r2SCAN+rVV10//rev-vdW-DF2 gives adsorbed AlH(CH₃)₂ → adsorbed Al(CH₃)₂ + adsorbed H on Al/Ni-terminated NiAl(110) bearing 1.2 iPr-amd ligands per nm² (1.64 nm² cell, iPr-amd: N,N'-diisopropylacetamidinate) (remark: this method puts whole depositions too far uphill) a ΔEr (each adsorbed species calculated separately) of -0.23 eV.
rev-vdW-DF2 on r2SCAN+rVV10 geometries predicts that the reaction As-Se + HCl → As-Cl + H-Se of one molecule with one As-Se bond in amorphous As2Se3 (mean over 3 typical bonds) (remark: the same calculation in r2SCAN+rVV10 missed its lab check on reaction energies; a learned potential made the glass; many such bonds gave no path; at some sites it includes a lasting rearrangement of the glass) has a net reaction energy E_rxn (reference: molecule in vacuum and empty glass matrix, negative values favorable) of 0.28 eV.
ωB97M-V//r2SCAN+rVV10 gives the reaction O-H* + O-Fe(iPr-amd)* → (O)2Fe* + HiPr-amd (later ligand exchange; following O-H* + Fe(iPr-amd)2 → O-Fe(iPr-amd)* + HiPr-amd; the grafted Fe is bonded to one O of the surface; iPr-amd = N,N'-diisopropylacetamidinato) on amorphous SiO₂ surface with an OH density of 4.1 nm⁻² (1.45 nm² cell) (remark: not checked against measurements; may be largely strain; one patch of a glass that a learned potential made) an energy of reaction to the separated products of 1.39 eV, a pre-desorption reaction energy (to adsorbed products) of -1.00 eV and a desorption energy E_des (gaseous product) of 2.40 eV.
r2SCAN+rVV10//rev-vdW-DF2 gives RuH(PF₃)₄(a) → RuH(PF₃)₃(a) + PF₃(a), RuAl(110), Al/Ru termination (remark: this method puts whole depositions too far uphill; the slab's lower magnetic state isn't used) a ΔEr (each adsorbed species calculated separately) of -0.80 eV.
rev-vdW-DF2//r2SCAN+rVV10 gives the reaction TiCl4 → TiCl3* + Cl* (dissociative adsorption) on bare AlN(10-10) (0.93 nm² cell) (remark: not checked against measurements; other bonds change too) an energy change on going from the separated reactants to the product of -3.73 eV.
optB88-vdW//rev-vdW-DF2 gives the reaction BHBr2* → BBr2* + H* on Mo(111) (remark: not checked against measurements) a ΔEr (each adsorbed species calculated separately) of 0.43 eV.
HSE06-D3(BJ)//r2SCAN+rVV10 predicts that the reaction SnCl3* + H* → SnCl2* + HCl(g) (elimination from an adsorbed fragment; the group's Cl leaves with the other site's H) at two bonded surface atoms (Ge-SnCl3 and Ge-H) on otherwise H-saturated Ge(110) (1.36 nm² cell) (remark: not checked against measurements; the path's product lies well above the lowest) has an energy of reaction to the separated products of 2.04 eV.
r2SCAN+rVV10//rev-vdW-DF2 predicts that the elementary step cyclo[C(CH₂O)CHCHCHCH]* → cyclo[C(CH₂)CHCHCHCH]* + O* on the Pt(111) surface (remark: not checked against measurements) has a ΔEr (each adsorbed species calculated separately) of -0.59 eV.